At the RPBE//rev-vdW-DF2 level, an adlayer of Cp on Si-terminated MnP-type RhSi(011) (axes b < a < c) (1.58 nm² surface supercell) (remark: not checked against measurements) shows an E_f per adsorbate at 5.1 nm⁻² (average, referenced to CH4(g) and H2(g)) of 7.22 eV.

At the r2SCAN+rVV10//rev-vdW-DF2 level, an adlayer of OH on the Si-terminated (110) surface of Mo3Si (1.35 nm² surface supercell) (remark: not checked against measurements) shows an E_f per adsorbate at 0.7 nm⁻² (average, referenced to H2O(g) and H2(g)) of -0.83 eV and an E_f per adsorbate at 8.9 nm⁻² (average, referenced to H2O(g) and H2(g)) of -0.95 eV.

According to RPBE//rev-vdW-DF2, an adlayer of SiH on Rh(111) (1.01 nm² cell) has an E_f per adsorbate at 1.0 nm⁻² (average, referenced to SiH4(g) and H2(g)) of -1.40 eV, an E_f per adsorbate at 4.0 nm⁻² (average, referenced to SiH4(g) and H2(g)) of -1.43 eV, an E_f per adsorbate at 6.0 nm⁻² (average, referenced to SiH4(g) and H2(g)) of -1.42 eV, an E_f per adsorbate at 7.9 nm⁻² (average, referenced to SiH4(g) and H2(g)) of -1.37 eV, an E_f per adsorbate at 9.9 nm⁻² (average, referenced to SiH4(g) and H2(g)) of -1.24 eV and an E_f per adsorbate at 12.9 nm⁻² (average, referenced to SiH4(g) and H2(g)) of -0.92 eV.

At the r2SCAN+rVV10//rev-vdW-DF2 level, C adlayer on the Ni(111) surface (0.85 nm² surface supercell) (remark: not checked against measurements; the surface itself rearranges; lies above a mixture of thinner and denser layers in rev-vdW-DF2) shows an E_f per adsorbate at 7.1 nm⁻² (average, referenced to CH4(g) and H2(g)) of 1.94 eV.

At the optB88-vdW//rev-vdW-DF2 level, atomic nitrogen adsorbed as a layer on Si-terminated NbSi2(10-12) (1.53 nm² surface supercell) (remark: not checked against measurements; the surface itself rearranges; lies above a mixture of thinner and denser layers in rev-vdW-DF2) shows a mean formation energy per adsorbate at 7.8 per nm², against N2(g) of -0.97 eV and a mean formation energy per adsorbate at 9.8 per nm², against N2(g) of -0.93 eV.

At the RPBE//rev-vdW-DF2 level, an adlayer of CH3O on the Si-terminated (10-12) surface of TaSi2 (1.53 nm² surface supercell) (remark: not checked against measurements; the surface itself rearranges; may be far too high, as forms that rebuild the surface were set aside) shows an average formation energy ΔE_form per adsorbed species at 11.8 adsorbates/nm², with gaseous CH4, H2O and H2 as references of 1.49 eV, an average formation energy ΔE_form per adsorbed species at 13.1 adsorbates/nm², with gaseous CH4, H2O and H2 as references of 1.75 eV and an average formation energy ΔE_form per adsorbed species at 13.8 adsorbates/nm², with gaseous CH4, H2O and H2 as references of 2.06 eV.

At the r2SCAN+rVV10//rev-vdW-DF2 level, N(CH3)2 on Al3Sc(111) with mixed Al/Sc termination (1.16 nm² surface supercell) (remark: not checked against measurements) shows an average formation energy ΔE_form per adsorbed species at 0.9 adsorbates/nm², with gaseous CH4, NH3 and H2 as references of 1.32 eV, an average formation energy ΔE_form per adsorbed species at 1.7 adsorbates/nm², with gaseous CH4, NH3 and H2 as references of 1.30 eV, an average formation energy ΔE_form per adsorbed species at 2.6 adsorbates/nm², with gaseous CH4, NH3 and H2 as references of 1.32 eV, an average formation energy ΔE_form per adsorbed species at 3.4 adsorbates/nm², with gaseous CH4, NH3 and H2 as references of 1.32 eV, an average formation energy ΔE_form per adsorbed species at 4.3 adsorbates/nm², with gaseous CH4, NH3 and H2 as references of 1.47 eV and an average formation energy ΔE_form per adsorbed species at 5.2 adsorbates/nm², with gaseous CH4, NH3 and H2 as references of 1.55 eV.

According to rev-vdW-DF2, cyclopentadienyl adsorbates on the Ni/Si-terminated NiSi(111) surface (1.16 nm² surface supercell) (remark: not checked against measurements; the surface itself rearranges) has an E_f per adsorbate at 3.5 nm⁻² (average, referenced to CH4(g) and H2(g)) of 4.92 eV and an E_f per adsorbate at 4.3 nm⁻² (average, referenced to CH4(g) and H2(g)) of 5.29 eV.

According to RPBE//rev-vdW-DF2, an adlayer of tmm on Ru/Si-terminated CsCl-type RuSi(110) (0.97 nm² cell, tmm: trimethylenemethane) (remark: not checked against measurements; the surface itself rearranges; a forced packing, past saturation) has an E_f per adsorbate at 6.2 nm⁻² (average, referenced to CH4(g) and H2(g)) of 7.54 eV.

At the optB88-vdW//rev-vdW-DF2 level, an adlayer of Cp on Ru(10-15) (1.69 nm² cell) (remark: not checked against measurements) shows an E_f per adsorbate at 0.6 nm⁻² (average, referenced to CH4(g) and H2(g)) of 3.39 eV, an E_f per adsorbate at 1.2 nm⁻² (average, referenced to CH4(g) and H2(g)) of 3.49 eV, an E_f per adsorbate at 1.8 nm⁻² (average, referenced to CH4(g) and H2(g)) of 3.53 eV, an E_f per adsorbate at 2.4 nm⁻² (average, referenced to CH4(g) and H2(g)) of 3.55 eV, an E_f per adsorbate at 3.0 nm⁻² (average, referenced to CH4(g) and H2(g)) of 3.86 eV and an E_f per adsorbate at 3.5 nm⁻² (average, referenced to CH4(g) and H2(g)) of 4.20 eV.

At the RPBE//rev-vdW-DF2 level, N adlayer on the Mo(111) surface (1.2 nm² surface supercell) shows a mean formation energy per adsorbate at 0.8 per nm², against N2(g) of -1.07 eV and a mean formation energy per adsorbate at 5.8 per nm², against N2(g) of -1.10 eV.

At the RPBE//rev-vdW-DF2 level, an adlayer of atomic Al on Al/Rh-terminated RhAl(110) (1.01 nm² cell) (remark: not checked against measurements) shows an E_form per adsorbate (mean, 1.0 nm⁻², μ_Al = bulk Al) of -0.37 eV, an E_form per adsorbate (mean, 4.0 nm⁻², μ_Al = bulk Al) of -0.30 eV, an E_form per adsorbate (mean, 11.9 nm⁻², μ_Al = bulk Al) of -0.32 eV, an E_form per adsorbate (mean, 13.8 nm⁻², μ_Al = bulk Al) of -0.30 eV and an E_form per adsorbate (mean, 15.8 nm⁻², μ_Al = bulk Al) of -0.28 eV.

According to rev-vdW-DF2, P adlayer on the Pt(111) surface (1.29 nm² surface supercell) (remark: the surface itself rearranges) has an E_f per adsorbate at 9.3 nm⁻² (average, referenced to PH3(g) and H2(g)) of -1.38 eV and an E_f per adsorbate at 11.7 nm⁻² (average, referenced to PH3(g) and H2(g)) of -1.12 eV.

According to rev-vdW-DF2, OH on CoSi2(110) with mixed Co/Si termination (1.21 nm² surface supercell) (remark: not checked against measurements; the surface itself rearranges; at best metastable in rev-vdW-DF2; may be far too high, as forms that rebuild the surface were set aside) has an E_f per adsorbate at 14.8 nm⁻² (average, referenced to H2O(g) and H2(g)) of -0.69 eV.

At the optB88-vdW//rev-vdW-DF2 level, OH* on Ir(111) (1.03 nm² surface supercell) (remark: a forced packing, past saturation) shows an E_f per adsorbate at 16.5 nm⁻² (average, referenced to H2O(g) and H2(g)) of 0.15 eV.

According to optB88-vdW//rev-vdW-DF2, an adlayer of MeCp on Hf/N-terminated HfN(100) (1.03 nm² cell) (remark: not checked against measurements; the program warned about an electronic state) has an E_f per adsorbate at 2.9 nm⁻² (average, referenced to CH4(g) and H2(g)) of 4.63 eV and an E_f per adsorbate at 3.9 nm⁻² (average, referenced to CH4(g) and H2(g)) of 4.86 eV.

According to rev-vdW-DF2, γ-TiAl(110) (Al termination) with a CN adlayer (1.37 nm² surface supercell) (remark: not checked against measurements; the surface itself rearranges) has an average formation energy ΔE_form per adsorbed species at 4.4 adsorbates/nm², with gaseous CH4, NH3 and H2 as references of 1.29 eV and an average formation energy ΔE_form per adsorbed species at 8.8 adsorbates/nm², with gaseous CH4, NH3 and H2 as references of 1.41 eV.

At the optB88-vdW//rev-vdW-DF2 level, an adlayer of N(CH3)2 on Al/Ni-terminated NiAl(110) (0.94 nm² cell) (remark: not checked against measurements; the surface itself rearranges; at best metastable in rev-vdW-DF2; a forced packing, past saturation) shows an average formation energy ΔE_form per adsorbed species at 7.5 adsorbates/nm², with gaseous CH4, NH3 and H2 as references of 2.79 eV.

At the optB88-vdW//rev-vdW-DF2 level, an adsorbed NH2 layer on the Si-terminated (021) surface of C49-phase TiSi2 (lattice constants a < c < b) (1.36 nm² surface supercell) (remark: not checked against measurements; the surface itself rearranges; lies above a mixture of thinner and denser layers in rev-vdW-DF2) shows an E_f per adsorbate at 8.8 nm⁻² (average, referenced to NH3(g) and H2(g)) of -0.69 eV.

At the rev-vdW-DF2 level, an adlayer of SiCl on Si-terminated NiSi2(111) (1.15 nm² cell) (remark: not checked against measurements; the surface itself rearranges) shows an average formation energy ΔE_form per adsorbed species at 6.9 adsorbates/nm², with gaseous SiH4, HCl and H2 as references of -1.18 eV and an average formation energy ΔE_form per adsorbed species at 7.8 adsorbates/nm², with gaseous SiH4, HCl and H2 as references of -1.14 eV.

At the optB88-vdW//rev-vdW-DF2 level, CHC/θ-CuAl2(001), Al-terminated surface (1.46 nm² surface supercell) (remark: not checked against measurements; the surface itself rearranges) shows an E_f per adsorbate at 2.7 nm⁻² (average, referenced to CH4(g) and H2(g)) of 3.21 eV, an E_f per adsorbate at 6.2 nm⁻² (average, referenced to CH4(g) and H2(g)) of 3.22 eV and an E_f per adsorbate at 10.9 nm⁻² (average, referenced to CH4(g) and H2(g)) of 3.55 eV.

According to optB88-vdW//rev-vdW-DF2, CHC on IrAl(110) with mixed Al/Ir termination (1.02 nm² surface supercell) (remark: not checked against measurements) has an E_f per adsorbate at 6.8 nm⁻² (average, referenced to CH4(g) and H2(g)) of 3.42 eV, an E_f per adsorbate at 7.8 nm⁻² (average, referenced to CH4(g) and H2(g)) of 3.51 eV, an E_f per adsorbate at 8.8 nm⁻² (average, referenced to CH4(g) and H2(g)) of 3.66 eV and an E_f per adsorbate at 9.8 nm⁻² (average, referenced to CH4(g) and H2(g)) of 3.80 eV.

According to r2SCAN+rVV10//rev-vdW-DF2, a layer of carbon atoms adsorbed on the silicon-terminated (021) face of ZrSi2 (indexed with c < a < b) (0.92 nm² surface supercell) (remark: not checked against measurements; the surface itself rearranges; lies above a mixture of thinner and denser layers in rev-vdW-DF2) has an E_f per adsorbate at 6.6 nm⁻² (average, referenced to CH4(g) and H2(g)) of 2.07 eV.

According to rev-vdW-DF2, an adlayer of SiH3 on Si-terminated hexagonal MoSi2(10-11) (1.07 nm² cell) (remark: not checked against measurements; the surface itself rearranges; at best metastable in rev-vdW-DF2) has an E_f per adsorbate at 7.5 nm⁻² (average, referenced to SiH4(g) and H2(g)) of -0.31 eV and an E_f per adsorbate at 8.4 nm⁻² (average, referenced to SiH4(g) and H2(g)) of -0.26 eV.

According to rev-vdW-DF2, atomic phosphorus adsorbed as a layer on Al-terminated RuAl(100) (1.07 nm² surface supercell) (remark: not checked against measurements) has an E_f per adsorbate at 16.7 nm⁻² (average, referenced to PH3(g) and H2(g)) of -0.36 eV and an E_f per adsorbate at 22.3 nm⁻² (average, referenced to PH3(g) and H2(g)) of 0.03 eV.

According to r2SCAN+rVV10//rev-vdW-DF2, atomic chlorine adsorbed as a layer on Al-terminated Al3Ta(110) (1.4 nm² surface supercell) (remark: not checked against measurements; the surface itself rearranges; may be far too high, as forms that rebuild the surface were set aside) has a mean formation energy per adsorbate at 12.9 per nm², against Cl2(g) of -1.87 eV.

According to r2SCAN+rVV10//rev-vdW-DF2, NH adsorbed on Ni-terminated δ-Ni2Si(100) (axes b < a < c) (1.05 nm² surface supercell) (remark: not checked against measurements) has an E_f per adsorbate at 1.0 nm⁻² (average, referenced to NH3(g) and H2(g)) of 0.07 eV, an E_f per adsorbate at 3.8 nm⁻² (average, referenced to NH3(g) and H2(g)) of 0.14 eV, an E_f per adsorbate at 5.7 nm⁻² (average, referenced to NH3(g) and H2(g)) of 0.15 eV and an E_f per adsorbate at 7.6 nm⁻² (average, referenced to NH3(g) and H2(g)) of 0.23 eV.

According to rev-vdW-DF2, N-adsorbed IrSi(011) (Si termination, axis order b < a < c) (1.57 nm² surface supercell) (remark: not checked against measurements; the surface itself rearranges; at best metastable in rev-vdW-DF2; the thin slab's top layer has slid) has a mean formation energy per adsorbate at 10.2 per nm², against N2(g) of 0.64 eV and a mean formation energy per adsorbate at 11.4 per nm², against N2(g) of 0.66 eV.

According to r2SCAN+rVV10//rev-vdW-DF2, an adlayer of OH on Si-terminated tetragonal WSi2(112) (1.24 nm² cell) (remark: not checked against measurements; the surface itself rearranges) has an E_f per adsorbate at 7.2 nm⁻² (average, referenced to H2O(g) and H2(g)) of -1.33 eV, an E_f per adsorbate at 9.6 nm⁻² (average, referenced to H2O(g) and H2(g)) of -1.26 eV, an E_f per adsorbate at 12.1 nm⁻² (average, referenced to H2O(g) and H2(g)) of -1.20 eV and an E_f per adsorbate at 14.5 nm⁻² (average, referenced to H2O(g) and H2(g)) of -1.08 eV.

At the r2SCAN+rVV10//rev-vdW-DF2 level, an adlayer of CN on Si-terminated TiSi(210) (axes b < c < a) (0.97 nm² cell) (remark: not checked against measurements) shows an average formation energy ΔE_form per adsorbed species at 9.2 adsorbates/nm², with gaseous CH4, NH3 and H2 as references of 3.05 eV.

According to rev-vdW-DF2, atomic Al on the Al-terminated Ni2Al3(10-11) surface (1.21 nm² surface supercell) (remark: not checked against measurements; the program warned about an electronic state) has an E_form per adsorbate (mean, 6.6 nm⁻², μ_Al = bulk Al) of -0.08 eV, an E_form per adsorbate (mean, 8.3 nm⁻², μ_Al = bulk Al) of -0.08 eV, an E_form per adsorbate (mean, 10.8 nm⁻², μ_Al = bulk Al) of -0.07 eV and an E_form per adsorbate (mean, 12.4 nm⁻², μ_Al = bulk Al) of -0.07 eV.

At the r2SCAN+rVV10//rev-vdW-DF2 level, an adlayer of CN on Sc/Si-terminated ScSi(010) (axes c < a < b) (1.16 nm² cell) (remark: not checked against measurements) shows an average formation energy ΔE_form per adsorbed species at 0.9 adsorbates/nm², with gaseous CH4, NH3 and H2 as references of 1.44 eV, an average formation energy ΔE_form per adsorbed species at 3.4 adsorbates/nm², with gaseous CH4, NH3 and H2 as references of 1.54 eV, an average formation energy ΔE_form per adsorbed species at 4.3 adsorbates/nm², with gaseous CH4, NH3 and H2 as references of 1.67 eV, an average formation energy ΔE_form per adsorbed species at 5.2 adsorbates/nm², with gaseous CH4, NH3 and H2 as references of 1.81 eV and an average formation energy ΔE_form per adsorbed species at 6.9 adsorbates/nm², with gaseous CH4, NH3 and H2 as references of 2.16 eV.